Computed values

| compound | method | remark | result |
|---|---|---|---|
| LiBr (100) (Fm-3m) covered by ZnSe (110) (F-43m) | r2SCAN+rVV10 | - | work of separation per unit area 0.309 J m-2; shortest nearest-neighbour distance across the interface 2.64 Å; potential step due to the interface dipole 0.395 eV |
| Si–Si1−xSnx (x = 0.03125) heterointerface on Si(001) | HSE06 + SOC | - | ΔE_c (second layer relative to the first layer) -0.0109 eV; ΔE_v (first layer relative to the second layer) -0.141 eV; calculated E_g(first layer) 1.12 eV; calculated E_g(second layer) 0.971 eV |
| KF (100) (Fm-3m) covered by Al (100) (Fm-3m), fit 2 | r2SCAN+rVV10 | - | shortest nearest-neighbour distance across the interface 1.81 Å; potential step due to the interface dipole 2.29 eV |
| Cr(110) on KBr(001) (rock salt structure) | r2SCAN+rVV10 | this method failed a lab check: a work of adhesion's change between two substrates | interface separation energy 0.470 J m-2; work of adhesion (lesser of the work of separation and twice the metal surface energy) 0.475 J m-2; contact angle 148 degrees |